Relaxed structures from a DFT study of the aqueous cleavage of the Si-F bond of SiH(SiH3)2-F (a cluster model of silicon after a halogen's etch) by water (helped by HF); 3 further explicit waters

They can include metastable forms and fragments. Learned potentials proposed many of the starting structures.

The products' complex (2 F, 16 H, 4 O and 3 Si atoms, singlet), relaxed in B3LYP-D4 in a continuum of water:
25
pbc="F F F"
Si 1.597 -1.923 0.949
Si 1.495 0.377 1.438
Si 0.307 0.761 3.427
F -2.416 -1.234 -0.438
O 0.622 0.598 -2.374
F -1.667 2.104 -2.508
O 0.705 1.24 0.244
O -1.963 1.447 -0.212
O -0.682 -1.747 -2.035
H 2.221 -2.17 -0.378
H 2.424 -2.594 1.99
H 0.243 -2.533 0.96
H 2.89 0.882 1.587
H 0.221 2.215 3.731
H -1.073 0.221 3.312
H 0.993 0.078 4.556
H 1.338 0.704 -3.02
H -0.092 1.216 -2.644
H -1.835 1.833 -1.523
H 0.847 1.005 -0.709
H -1.69 -1.461 -1.125
H -2.239 0.503 -0.223
H -1.024 1.417 0.103
H -0.16 -0.921 -2.221
H -1.06 -2.019 -2.886
